DFT results

We ran LAK on r2SCAN geometries on a Zn atom (bonded to 4 O; 2.81 Å from the defect) at an O vacancy (charge +2; the missing O was bonded to 2 In and 1 Zn; nearest metals Zn at 2.4 Å, Zn at 2.8 Å, In at 2.9 Å, Ga at 3.9 Å and Zn at 4.0 Å) in InGaZnO4 in a low-density amorphous state at 4.75 g/cm³ (remark: such values missed their lab check; a learned potential made the glass; includes a lasting rearrangement of the glass) and found that its ⁶⁷Zn NQCC (C_Q) is 25.4 MHz.
When a Cl atom (in ClTi; bonded to Ti, and to Mo of the surface) of the adsorbed product of the step TiCl2* → TiCl* + Cl* (earlier: TiCl4 dissociates at its bond to Cl, then the fragment gives Cl to the face) on bare Mo(110) slab (adsorbed at a surface density of 0.89 × 10¹⁴ per cm²) is calculated with r2SCAN+rVV10 (remark: the product may have lower forms), the chlorine–titanium bond length is 2.33 Å, the Cl–Mo(surf) bond length is 2.58 Å and the height above the topmost non-hydrogen atom of the adsorbate-free surface is 2.7 Å.
We ran r2SCAN+rVV10 on a Hf atom (bonded to 3 N and 5 C, and to 2 O of the surface) of intact adsorbed HfCp(NMe2)3 on bare monoclinic-phase ZrO2 (-111) substrate (adsorbed at a surface density of 0.75 × 10¹⁴ per cm²) and found that its height above the topmost non-hydrogen atom of the adsorbate-free surface is 1.7 Å.
We ran transition-state theory on r2SCAN+rVV10 (no better than guessing on published processes) on the initial uptake of tricarbonyl(cycloheptatriene)molybdenum after the inhibitor butanethiol (100 Pa; a layer with a one-molecule gap in each cell wherever it stays) on bare TiN(100) versus amorphous SiO2 with 4.1 OH per nm² (precursor at 10 Pa) (remark: this method missed its lab check on sticking probabilities; first steps on ideal surfaces, not a film's selectivity; one patch of a glass that a learned potential made; the slab has a lower form; this approach missed its lab check on selectivity; uptake on SiO2 may be too low; uptake on TiN(100) is rough) and found that its log₁₀ of the uptake-rate ratio of TiN(100) to SiO2 at 150 °C is -29.2.
We ran r2SCAN ΔSCF on r2SCAN+rVV10 geometries on a Si atom (in C4H13N2Si; bonded to H and 2 N, and to Si of the surface) of the adsorbed product of the step Si-H* + SiH(NMe2)3 → Si-SiH(NMe2)2* + HNMe2 on H-terminated Si(100)-(2×1) (one H per dimer atom) (adsorbed at a surface density of 0.85 × 10¹⁴ per cm²) (remark: not checked against measurements; the product may have lower forms) and found that its core-level Si 2p3/2 binding-energy shift (relative to Si bonded to H and 3 N in gaseous SiH(NMe2)3) is -1.18 eV, its initial-state part of the Si 2p3/2 shift (relative to Si bonded to H and 3 N in gaseous SiH(NMe2)3) is 0.71 eV and its final-state (screening) part of the Si 2p3/2 shift (relative to Si bonded to H and 3 N in gaseous SiH(NMe2)3) is -1.89 eV.
We ran r2SCAN with HSE06 band edges on C on O's site in HfZrO4 (P-1) (an ordered alloy, on the 2i site with 1 Hf + 2 Zr + 1 O neighbours at a mean 2.20 Å) and found that its zero-phonon line (ZPL) for hole capture at q = +1 is 2.81 eV, its reorganisation energy λ for hole capture by a centre of charge +1 is 1.51 eV and its emission FWHM at 300 K for hole capture in charge state +1 is 0.77 eV.
We ran r2SCAN+rVV10 on a C atom (in CH3; bonded to 3 H, and to Si of the surface) of reacted AlMeCl2 (split into AlCl2 (on Ni and Si) and CH3 (on Si)) on bare NiSi(010), in the setting Pnma, whose b is the shortest axis (coverage 0.89 per nm²) (remark: the thin slab distorts; the surface is metastable, as it has a lower form; other products may be lower) and found that its carbon–hydrogen bond length is 1.09 Å, its C–Si(surf) bond length is 1.89 Å and its height above the topmost non-hydrogen atom of the adsorbate-free surface is 1.9 Å.
When electron-impact production of I⁺ from gaseous TaI with neutral Ta and 2 free electrons in the final state is calculated with r2SCAN-D4//ωB97X-D3(BJ) (remark: not checked against measurements; includes a large, rough spin-orbit shift; a ground state's spin is unsure; an atom's spin-orbit lowering may be too small), the thermochemical threshold at 0 K is 13.33 eV.